Calculated properties

Compound, System, Theory, Remark, Result
"intermediate in the aqueous cleavage of the Ge-Ge bond of Ge(OH)-Ge at a corner of a ten-atom cage cut from germanium and capped with H, as on a (111) face (a cluster model of germanium) by F⁻", "3 further explicit waters, etchant at 1 mol/L, direct path with no adduct; at this point: with the bond broken and a new group on the center", ωB97M-V/SMD//B3LYP-D4, -, Ge-Ge Wiberg bond order (bond to the leaving group) 0.04; intrinsic atomic orbital charge on the central Ge 0.93 e; intrinsic atomic orbital charge on the leaving Ge -0.35 e; Ge-F Wiberg bond order (new bond) 0.53
first transition state in the aqueous oxidation of the Ge-Ge bond of Ge(OH)2F-GeH3 (a cluster model of germanium) by peracetic acid, "3 further explicit waters, etchant at 1 mol/L, multistep oxidation; at this point: Ge-O forms and 2 H transfers", ωB97M-V/SMD//B3LYP-D4, -, Ge-Ge Wiberg bond order (bond to the leaving group) 0.90; intrinsic atomic orbital charge on the central Ge 1.36 e; intrinsic atomic orbital charge on the leaving Ge 0.28 e; Ge-O Wiberg bond order (forming bond) 0.26
the intermediate in the aqueous cleavage of the Ge-Ge bond of Ge(OGeH3)(GeH3)2-GeH3 (a cluster model of germanium under its native oxide) by HF2⁻, "3 further explicit waters, etchant at 1 mol/L, direct path with no adduct; at this point: with the bond broken and a new group on the center", ωB97M-V/SMD//B3LYP-D4, -, Ge-Ge Wiberg bond order (bond to the leaving group) 0.04; intrinsic atomic orbital charge on the central Ge 0.90 e; intrinsic atomic orbital charge on the leaving Ge -0.36 e; Ge-F Wiberg bond order (new bond) 0.52
transition state in the aqueous oxidation of the Ge-Ge bond of GeH(GeH3)(SiH3)-GeH3 (a cluster model of SiGe) by peracetic acid, "3 further explicit waters, etchant at 1 mol/L, one-step oxidation; at this point: 2 Ge-O bonds form, Ge-Ge breaks, O-O breaks and H transfer", ωB97M-V/SMD//B3LYP-D4, "probably too high, as this functional overestimates saddles with a long O-O bond", Ge-Ge Wiberg bond order (bond to the leaving group) 0.72; intrinsic atomic orbital charge on the central Ge 0.06 e; intrinsic atomic orbital charge on the leaving Ge 0.39 e; Ge-O Wiberg bond order (forming bond) 0.23
"second transition state in the aqueous cleavage of the Ge-Ge bond of GeH-Ge at a corner of a ten-atom cage cut from germanium and capped with H, as on a (111) face (a cluster model of germanium) by HF2⁻", "3 further explicit waters, etchant at 1 mol/L, direct path with no adduct; at this point: H transfer", ωB97M-V/SMD//B3LYP-D4, -, Ge-Ge Wiberg bond order (bond to the leaving group) 0.05; intrinsic atomic orbital charge on the central Ge 0.56 e; intrinsic atomic orbital charge on the leaving Ge -0.08 e